reaction of aqueous HF$_2$⁻ with Si(OSiH$_3$)$_2$(SiH$_3$)-H (a cluster model of the native oxide on silicon) that breaks the Si-H bond, associative attack at 1 molar etchant, with 3 more water molecules included explicitly / LC-ωPBE-D3(BJ)/SMD//B3LYP-D4 (remark: this method missed its lab check; the change with temperature is unreliable) / log₁₀(k$_{TST}$/s⁻¹) per bond (80 °C, [etchant] = 1 M): 1.7
In-As bond breaking by H2O in the water-solvated In(OH)$_2$(H$_2$O)-AsH$_2$ cluster model of InAs, hydrolysis in pure H₂O, 6 explicit waters in addition to the reactants / r²SCAN-D4/SMD//B3LYP-D4 (remark: this method missed its lab check; the change with temperature is unreliable; the metal has fewer neighbors than in many solids, so may react far more easily than its film; the metal may hold too few waters; ωB97M-V's barriers on metals are below measured ones) / decadic logarithm of the Eyring–Polanyi rate per bond in s⁻¹ at 80 °C in neat water: -0.9 / decadic logarithm of the Eyring–Polanyi rate per bond in s⁻¹ at 160 °C in neat water: 1.5
the aqueous cleavage of the B-O bond of BF2-OSi(OH)3 (a cluster model of borosilicate glass) by F⁻ with NH4⁺, 3 further explicit waters, etchant at 1 mol/L, its parts already together, associative path / r²SCAN-D4/SMD//B3LYP-D4 (remark: this method missed its lab check; the change with temperature is unreliable) / log10 of the Eyring rate constant per bond (s⁻¹) at 80 °C and 1 M preassociated etchant: -1.9
the aqueous cleavage of the Si-Si bond of SiHF2-SiH3 (a cluster model of silicon) by HF with H3O⁺, 3 further explicit waters, etchant at 1 mol/L, its parts already together, associative path / LC-ωPBE-D3(BJ)/SMD//B3LYP-D4 (remark: this method missed its lab check; the change with temperature is unreliable) / log10 of the Eyring rate constant per bond (s⁻¹) at 80 °C and 1 M preassociated etchant: -7.8
cleavage of the Si–H bond in the silicon cluster model SiH(SiH$_3$)$_2$–H by HF in aqueous solution, associative attack at 1 molar etchant, with 4 more water molecules included explicitly / ωB97M-V/C-PCM//B3LYP-D4 (remark: this method missed its lab check; the change with temperature is unreliable) / log₁₀(k$_{TST}$/s⁻¹) per bond (80 °C, [etchant] = 1 M): -2.8
reaction of H$_3$PO$_4$ with the gallium silicate model compound Ga(OH)$_2$(H$_2$O)-OSi(OH)$_3$ to break the Ga–O bond under aqueous conditions, explicit solvation by 3 further H2O, 1 mol dm⁻³ etchant, mechanism in which the metal first coordinates the new ligand / r²SCAN-D4/SMD//B3LYP-D4 (remark: this method missed its lab check; the change with temperature is unreliable; the metal has fewer neighbors than in many solids, so may react far more easily than its film; the metal may hold too few waters; ωB97M-V's barriers on metals are below measured ones; forms with a further bridge, which can be much lower, were left out) / log₁₀(k$_{TST}$/s⁻¹) per bond (80 °C, [etchant] = 1 M): 8.6 / log₁₀(k$_{TST}$/s⁻¹) per bond (160 °C, [etchant] = 1 M): 9.3
aqueous-phase scission of the cadmium–sulfur bond in Cd(OH)(H$_2$O)$_2$-SH (a molecular model for CdS) by HF, explicit solvation by 3 further H2O, 1 mol dm⁻³ etchant, mechanism in which the metal first coordinates the new ligand / LC-ωPBE-D3(BJ)/SMD//B3LYP-D4 (remark: this method missed its lab check; the change with temperature is unreliable; the metal has fewer neighbors than in many solids, so may react far more easily than its film; the metal may hold too few waters; ωB97M-V's barriers on metals are below measured ones) / log₁₀(k$_{TST}$/s⁻¹) per bond (80 °C, [etchant] = 1 M): 3.2
the aqueous cleavage of the Si-O bond of Si(CH3)2-O in the ring Si(CH3)2O(SiH2O) (a cluster model of a low-k organosilicate) by HF with H3O⁺, 3 further explicit waters, etchant at 1 mol/L, its parts already together, associative path / r²SCAN-D4/SMD//B3LYP-D4 (remark: this method missed its lab check; the change with temperature is unreliable) / log10 of the Eyring rate constant per bond (s⁻¹) at 80 °C and 1 M preassociated etchant: 5.8
aqueous Si–N bond cleavage in SiF$_3$-NHSiH$_3$ (Si3N4 cluster model) by H2O with the assistance of H$_2$SO$_4$, microsolvated by 3 additional H2O, c(preassociated etchant) = 1 mol/L, associative path / LC-ωPBE-D3(BJ)/SMD//B3LYP-D4 (remark: this method missed its lab check; the change with temperature is unreliable; rough, as its top isn't a saddle; ωB97M-V's Si-N barriers are far below those from measured etch rates) / log10 of the Eyring rate constant per bond (s⁻¹) at 80 °C and 1 M preassociated etchant: 5.5 / log10 of the Eyring rate constant per bond (s⁻¹) at 160 °C and 1 M preassociated etchant: 5.4
HO$_2$⁻ cleavage of the Si–N bond in Si(NHSiH$_3$)(OH)$_2$–NHSiH$_3$ (Si3N4 cluster model) in aqueous solution, without O–O bond scission, associative attack at 1 molar etchant, with 3 more water molecules included explicitly / ωB97M-V/C-PCM//B3LYP-D4 (remark: this method missed its lab check; the change with temperature is unreliable; ωB97M-V's Si-N barriers are far below those from measured etch rates) / log₁₀(k$_{TST}$/s⁻¹) per bond (80 °C, [etchant] = 1 M): 3.6
attack by the O atom of aqueous NH$_2$OH on Ga$_2$O$_3$ (modeled by the Ga(OH)$_2$(H$_2$O)-OGa(OH)$_2$(H$_2$O) cluster) with rupture of the Ga–O bond, explicit solvation by 3 further H2O, 1 mol dm⁻³ etchant, mechanism in which the metal first coordinates the new ligand / PBE0-D3(BJ)/SMD//B3LYP-D4 (remark: this method missed its lab check; the change with temperature is unreliable; the metal has fewer neighbors than in many solids, so may react far more easily than its film; the metal may hold too few waters; ωB97M-V's barriers on metals are below measured ones; forms with a further bridge, which can be much lower, were left out) / log₁₀(k$_{TST}$/s⁻¹) per bond (80 °C, [etchant] = 1 M): 8.4
the aqueous cleavage of the Zr-O bond of Zr(OH)F2-OZr(OH)3 (a cluster model of ZrO2) by HF2⁻, 3 further explicit waters, etchant at 1 mol/L, a path on which the metal first binds the new group / r²SCAN-D4/SMD//B3LYP-D4 (remark: this method missed its lab check; the change with temperature is unreliable; the metal has fewer neighbors than in many solids, so may react far more easily than its film; the metal may hold too few waters; ωB97M-V's barriers on metals are below measured ones; forms with a further bridge, which can be much lower, were left out) / log₁₀(k$_{TST}$/s⁻¹) per bond (80 °C, [etchant] = 1 M): 6.6
OH⁻-induced splitting of the Hf–N bond in the oxidized hafnium nitride surface model HfF$_3$-NH$_2$ under aqueous conditions, 3 extra explicit H2O, [etchant] = 1 M, hydrolysis pathway / DLPNO-CCSD(T)/CBS//B3LYP-D4 plus ωB97M-V/SMD solvation (remark: this method missed its lab check; the change with temperature is unreliable; the metal has fewer neighbors than in many solids, so may react far more easily than its film; the metal may hold too few waters; ωB97M-V's barriers on metals are below measured ones) / log₁₀(k$_{TST}$/s⁻¹) per bond (80 °C, [etchant] = 1 M): 4.4
breaking of the Si-O bond in a cluster model of SiO$_2$, Si(OH)$_2$F-OSi(OH)$_3$, on reaction with F⁻ in the aqueous phase, associative attack at 1 molar etchant, with 2 more water molecules included explicitly / r²SCAN-D4/SMD//B3LYP-D4 (remark: this method missed its lab check; the change with temperature is unreliable) / log₁₀(k$_{TST}$/s⁻¹) per bond (80 °C, [etchant] = 1 M): 4.1
NH$_3$-assisted hydrolysis of the Si–O bond at Si(OH)$_2$-O in ring Si(OH)$_2$O(SiH$_2$O)$_2$, a cluster model of strained SiO$_2$, in aqueous solution, associative attack at 1 molar etchant, with 3 more water molecules included explicitly / r²SCAN-D4/SMD//B3LYP-D4 (remark: this method missed its lab check; the change with temperature is unreliable) / log₁₀(k$_{TST}$/s⁻¹) per bond (80 °C, [etchant] = 1 M): 5.0
aqueous cleavage of the Si-C bond of SiH-CH2 at a corner of the cage Si4(CH2)6, whose other corners bear H (a cluster model of SiC) by water, microsolvated by 3 additional waters, in pure water, associative channel / ωB97M-V/C-PCM//B3LYP-D4 (remark: this method missed its lab check; the change with temperature is unreliable) / decadic logarithm of the Eyring–Polanyi rate per bond in s⁻¹ at 80 °C in neat water: -23.0 / decadic logarithm of the Eyring–Polanyi rate per bond in s⁻¹ at 160 °C in neat water: -17.8